Simulation summary

Mo in Im-3m, in tension along [100], other stresses relaxed; r2SCAN meta-GGA; relative change in volume ΔV/V$_0$ under 15% tensile strain: 5.6 %
In-Ga-Zn oxide (amorphous, 4:2:3 metal atomic ratio), O atom (bonded to 1 Ga and 2 Zn at 1.83 to 2.00 Å), quenched structure 5, no defects; r2SCAN meta-GGA (remark: such values missed their lab check; a learned potential made the glass); ¹⁷O quadrupole coupling constant (C_Q): 4.23 MHz; EFG tensor asymmetry: 0.24
H/Si(111) (1 ML, one H on each top Si), C atom (in C5H9O2; bonded to H and 2 C) of reacted acetylacetone (enol) (turned into C5H9O2 (with H from the slab, on Si)), surface coverage 0.87 nm⁻²; PBEsol ΔSCF on r²SCAN+rVV10 geometries (remark: other products may be lower); C 1s binding energy (referenced to the vacuum level of the adsorbate-free surface, calibrated to one measured line): 288.60 eV
CuAu-ordered GaAlAs2 in P-4m2, Ag on Ga's site, an ordered alloy; r²SCAN with HSE06 band edges (remark: a further charge may be stable); highest thermodynamically stable charge state: 0.00 e; q$_{min}$ (lowest stable charge state): -2 e
an O vacancy near the interface of monoclinic HfO2(001) on amorphous SiO2, 0.2 Å into the monoclinic HfO2 from interface 1, total charge +2, reaction: H in the O vacancy + H on a nearby anion → the vacancy + H2; r2SCAN meta-GGA (remark: one path at one site in one model; the bonds that change differ from those named; may include a change elsewhere in the stack; more than one step, with one saddle converged; not checked against measurements); ΔE‡ (forward): 2.40 eV; backward barrier: 4.12 eV
the reaction CNH* → CN* + H* on Sc/Si-terminated ScSi(010) (axes c < a < b); harmonic transition-state theory on r²SCAN+rVV10//rev-vdW-DF2 (remark: the same calculation in rev-vdW-DF2 missed its lab check on barriers); log10(k$_f$/s⁻¹) at 200 °C: 2.4; log10(k$_f$/s⁻¹) at 300 °C: 4.5; log10(k$_f$/s⁻¹) at 400 °C: 5.9
monoclinic ordered Hf$_{0.5}$Zr$_{0.5}$O$_2$ in Pc, Cu substitutional on Hf, spin-polarized, total moment 1 μB at charge state -2 and 0 μB at charge state -3; HSE06 hybrid DFT (remark: the host also self-traps holes; such barriers missed their lab check, and real ones can be far lower); Marcus activation energy for hole capture by the defect in charge state -3: 1.50 eV
surface-bound C2 on silicon-terminated tetragonal MoSi$_2$(112); r²SCAN+rVV10//rev-vdW-DF2 (remark: the same calculation in rev-vdW-DF2 missed its lab check); energy of formation from CH$_4$(g) and H$_2$(g): 4.45 eV